First-principles data

Compound & Symmetry & Functional & Result \\
\hline
alpha-SnO & - & the study of doping limits (r2SCAN+rVV10, against HSE06's band edges) & n-type doping limit (E_CBM − EF) -0.64 eV; p-type doping limit above the VBM -0.62 eV \\
W2TeSe2S & P3m1 & the study of doping limits (r2SCAN+rVV10, against HSE06's band edges) & n-type doping limit (E_CBM − EF) -0.72 eV \\
MoAsTe₂ & P-3m1 & the study of doping limits (r2SCAN+rVV10, against HSE06's band edges) & n-type doping limit (E_CBM − EF) 0.23 eV \\
ZrSn₂N₄ & Imma & the study of doping limits (r2SCAN+rVV10, against HSE06's band edges) & n-type doping limit (E_CBM − EF) -1.14 eV \\
GaNb₃O₉ & Pmc2₁ & the study of doping limits (r2SCAN, against HSE06's band edges) & n-type doping limit (E_CBM − EF) 0.26 eV \\
HfZr3O8 & P1 & the study of doping limits (r2SCAN, against HSE06's band edges) & n-type doping limit (E_CBM − EF) 0.03 eV; p-type doping limit above the VBM 1.03 eV \\
SiAs₄Te₇ & P-3m1 & the study of doping limits (r2SCAN+rVV10, against HSE06's band edges) & n-type doping limit (E_CBM − EF) 0.89 eV; p-type doping limit above the VBM 0.46 eV \\
BaCu₂Te₂ & Pnma & the study of doping limits (r2SCAN+rVV10, against HSE06's band edges) & n-type doping limit (E_CBM − EF) 1.05 eV; p-type doping limit above the VBM -0.66 eV \\
Ga2HfSe4 & P3m1 & the study of doping limits (r2SCAN+rVV10, against HSE06's band edges) & n-type doping limit (E_CBM − EF) -1.28 eV \\
spinel MgSc₂Se₄ & Fd-3m & the study of doping limits (r2SCAN, against HSE06's band edges) & n-type doping limit (E_CBM − EF) -0.30 eV; p-type doping limit above the VBM -0.04 eV; higher of the two doping limits, each measured into the gap from its band edge -0.04 eV \\
Cu₃VSe₄ & Fmm2 & the study of doping limits (r2SCAN, against HSE06's band edges) & n-type doping limit (E_CBM − EF) 0.46 eV; p-type doping limit above the VBM -0.13 eV \\
La₂Zn₂SbAsO₂ & P4mm & the study of doping limits (r2SCAN, against HSE06's band edges) & n-type doping limit (E_CBM − EF) 0.14 eV; p-type doping limit above the VBM -0.78 eV \\
CsRb₂Ag₃Sb₂ & R-3m & the study of doping limits (r2SCAN+rVV10, against HSE06's band edges) & n-type doping limit (E_CBM − EF) -0.23 eV; p-type doping limit above the VBM -0.38 eV; lesser of the p-type doping limit above EV and the n-type doping limit below EC -0.38 eV \\
SbOF₃ & P2₁/m & the study of doping limits (r2SCAN+rVV10, against HSE06's band edges) & n-type doping limit (E_CBM − EF) 0.04 eV \\
CdZn19Sn20N40 & P1 & the study of doping limits (r2SCAN, against HSE06's band edges) & n-type doping limit (E_CBM − EF) -1.17 eV; p-type doping limit above the VBM 1.47 eV \\
skutterudite Rh₂Ge₃Se₃ & - & the study of doping limits (r2SCAN, against HSE06's band edges) & n-type doping limit (E_CBM − EF) 0.27 eV; p-type doping limit above the VBM -1.00 eV \\
Cs₂TiAs₂ & Ibam & the study of doping limits (r2SCAN+rVV10, against HSE06's band edges) & n-type doping limit (E_CBM − EF) -0.60 eV \\
Ca6N2Te3 & R-3c & the study of doping limits (r2SCAN+rVV10, against HSE06's band edges) & n-type doping limit (E_CBM − EF) 0.04 eV; p-type doping limit above the VBM 0.28 eV \\
Ga₄SnS₇ & Pc & the study of doping limits (r2SCAN, against HSE06's band edges) & n-type doping limit (E_CBM − EF) 0.81 eV; p-type doping limit above the VBM 0.56 eV; higher of the two doping limits, each measured into the gap from its band edge 0.81 eV \\
marcasite FeTe₂ & Pnnm & the study of doping limits (r2SCAN, against HSE06's band edges) & n-type doping limit (E_CBM − EF) 0.24 eV; p-type doping limit above the VBM -0.61 eV \\
Ba₃Au₂Se₂ & P-3m1 & the study of doping limits (r2SCAN, against HSE06's band edges) & n-type doping limit (E_CBM − EF) -0.07 eV \\
Ba₃In₂O₅Cl₂ & I4/mmm & the study of doping limits (r2SCAN, against HSE06's band edges) & n-type doping limit (E_CBM − EF) 0.09 eV; p-type doping limit above the VBM 0.57 eV \\
CsOCN & Ima2 & the study of doping limits (r2SCAN, against HSE06's band edges) & n-type doping limit (E_CBM − EF) 1.56 eV; p-type doping limit above the VBM 3.29 eV \\
KSnPS₄ & P2₁ & the study of doping limits (r2SCAN, against HSE06's band edges) & n-type doping limit (E_CBM − EF) 1.49 eV \\
RbMgSb & P4/nmm & the study of doping limits (r2SCAN, against HSE06's band edges) & n-type doping limit (E_CBM − EF) -0.34 eV \\
Mg₂HgZn₂Se₅ & I-4m2 & the study of doping limits (r2SCAN+rVV10, against HSE06's band edges) & n-type doping limit (E_CBM − EF) 0.19 eV; p-type doping limit above the VBM -0.01 eV; lesser of the p-type doping limit above EV and the n-type doping limit below EC -0.01 eV \\
NaLi₄Mg₄Zn₅BeAl₅Te₂₀ & I-4 & the study of doping limits (r2SCAN, against HSE06's band edges) & n-type doping limit (E_CBM − EF) 1.24 eV; p-type doping limit above the VBM 1.09 eV; lesser of the p-type doping limit above EV and the n-type doping limit below EC 1.09 eV \\
In₂Ga₃AlAs₆ & Pc & the study of doping limits (r2SCAN+rVV10, against HSE06's band edges) & n-type doping limit (E_CBM − EF) -0.45 eV; p-type doping limit above the VBM -0.54 eV \\
ZnGeI₄ & Cmcm & the study of doping limits (r2SCAN, against HSE06's band edges) & n-type doping limit (E_CBM − EF) 1.38 eV \\
Ga2GeTe & I-42d & the study of doping limits (r2SCAN, against HSE06's band edges) & n-type doping limit (E_CBM − EF) 0.29 eV; p-type doping limit above the VBM -0.15 eV; lesser of the p-type doping limit above EV and the n-type doping limit below EC -0.15 eV \\
Li2Ga2GeS6 & Fdd2 & the study of doping limits (r2SCAN, against HSE06's band edges) & n-type doping limit (E_CBM − EF) 1.51 eV; p-type doping limit above the VBM 1.26 eV \\
Li₂PbGeS₄ & I-42m & the study of doping limits (r2SCAN, against HSE06's band edges) & n-type doping limit (E_CBM − EF) 1.03 eV \\